crystal; symmetry; method; remark; net spin moment [Bohr magnetons per atom]
Rb2KYF6; P21/c; DFT-r2SCAN; -; 0.00
ZnMnF₅; C2/c; r2SCAN+U; -; 0.00
ZnAl₂S₄; I4̄; r2SCANh; -; 0.00
BaCoRuH6; Cc; DFT-r2SCAN; -; 0.00
EuBi₂; I4₁/amd; DFT-r2SCAN; -; 0.00
Te₈IBr; P1; r2SCAN+rVV10; -; 0.00
SnCN₂; R3̄m; DFT-r2SCAN; -; 0.00
SrV₂O₆; Cc; DFT-r2SCAN; -; 0.00
LiBiO₂; I4mm; DFT-r2SCAN; -; 0.00
Mn3N2; P63/mmc; DFT-r2SCAN; -; 0.00
chalcopyrite CuInSe₂; -; DFT-HSE06; -; 0.00
Li7AsF4; I4/mmm; DFT-HSE06; -; 0.00
Cs₂FeBr₆; Fm3̄m; r2SCAN+U; the magnetic order is undecided; 0.45
Co₂TeO₆; P2₁/c; r2SCAN+U+rVV10; -; 0.00
NaMnB₂O₅; P1; r2SCAN+U; -; 0.44
InVBr₃; R3̄c; r2SCAN+U+rVV10; -; 0.00